At the B3PW91 level, PbZn7S7Se (P3m1) shows a calculated band gap of 1.56 eV.